Computed values

PBE run on hexagonal LaCl3 (P63/m), +3.6% biaxial strain in the (0001) plane, other dimensions held finished: mean distance to the nearest neighbour = 2.964 Å, shortest distance from Cl to its first shell of neighbours = 2.964 Å, longest distance from Cl to its first shell of neighbours = 3.610 Å
PBEsol run on SrCd2CO (P3m1), same cell size and shape as SrZn2CO finished: mean distance to the nearest neighbour = 2.283 Å, mean distance from the Cd site to its first shell of neighbours = 2.190 Å
r2SCAN+D3(BJ) run on HgCl (I4/mmm), +1% biaxial strain in the (100) plane (remark: doubtful) finished: mean distance to the nearest neighbour = 2.467 Å, shortest distance from Hg to its first shell of neighbours = 2.467 Å
PBEsol run on Al8Te2Se5S, 2D form finished: mean distance to the nearest neighbour = 2.453 Å, height between the outermost atoms = 5.247 Å, lattice constant a = 3.795 Å, lattice constant b = 13.08 Å, mean distance from the Al site to its 4 nearest neighbours = 2.512 Å
PBEsol run on ZrSiC2 (R3m), same cell size and shape as TiSiC2 finished: mean distance to the nearest neighbour = 1.889 Å, mean distance from the Zr site to its 4 nearest neighbours = 2.062 Å
rev-vdW-DF2 run on AlBP2 (C2/m), ε = +2% along [010], all other strain components zero finished: mean distance to the nearest neighbour = 2.047 Å, shortest distance from B to its first shell of neighbours = 1.769 Å, longest distance from B to its first shell of neighbours = 2.135 Å
PBE run on zinc-blende BP, ε = +3% along [111], all other strain components zero finished: mean distance to the nearest neighbour = 1.980 Å, shortest distance from B to its first shell of neighbours = 1.980 Å, longest distance from B to its first shell of neighbours = 2.019 Å
PBEsol run on P2O3, 2D form finished: mean distance to the nearest neighbour = 1.632 Å, height between the outermost atoms = 1.992 Å, lattice constant a = 4.393 Å, lattice constant b = 7.553 Å, mean distance from the P site to its 3 nearest neighbours = 1.651 Å
PBE+D3(BJ) run on TiZrS4 (titanium zirconium sulfide) (P3m1), ε = +1.5% along [11-20], all other strain components zero finished: mean distance to the nearest neighbour = 2.485 Å, shortest distance from Ti to its first shell of neighbours = 2.430 Å, longest distance from Ti to its first shell of neighbours = 2.459 Å
PBEsol run on AgCuAl2Se4 (silver copper aluminum selenide) (I-4), same cell size and shape as AgCuGa2Se4 finished: mean distance to the nearest neighbour = 2.437 Å, mean distance from the Al site to its 4 nearest neighbours = 2.417 Å
PBEsol run on NaBiCl4 (sodium bismuth chloride), 2D form, in-plane ε_xx = ε_yy = +1% finished: mean distance to the nearest neighbour = 2.716 Å, height between the outermost atoms = 3.058 Å, shortest distance from Cl to its first shell of neighbours = 2.665 Å, longest distance from Cl to its first shell of neighbours = 2.998 Å
PBE run on TiVGeSi3 (C2), ε = +1.6% along [001], all other strain components zero finished: mean distance to the nearest neighbour = 2.551 Å, shortest distance from Ti to its first shell of neighbours = 2.562 Å, longest distance from Ti to its first shell of neighbours = 2.812 Å
PBEsol run on rhombohedral Ni3Se2 (R32), -1.5% biaxial (0001) strain at constant perpendicular cell length finished: mean distance to the nearest neighbour = 2.305 Å, shortest distance from Se to its first shell of neighbours = 2.305 Å, longest distance from Se to its first shell of neighbours = 2.359 Å
PBEsol run on Pb2ZrTiO6 (lead zirconium titanium oxide) (P4mm), +2.4% biaxial (001) strain at constant perpendicular cell length finished: mean distance to the nearest neighbour = 2.083 Å, shortest distance from O to its first shell of neighbours = 1.771 Å, longest distance from O to its first shell of neighbours = 2.091 Å
PBE run on Hg4ZnTe5 (mercury zinc telluride) (I-4m2), +2.25% biaxial (110) strain at constant perpendicular cell length finished: mean distance to the nearest neighbour = 2.872 Å, shortest distance from Zn to its first shell of neighbours = 2.768 Å, longest distance from Zn to its first shell of neighbours = 2.768 Å
PBEsol run on Mn3Se2 (manganese selenide) (P4mm), under +4.5% shear between [100] and [001] finished: mean distance to the nearest neighbour = 2.389 Å, shortest distance from Mn to its first shell of neighbours = 2.359 Å, longest distance from Mn to its first shell of neighbours = 2.609 Å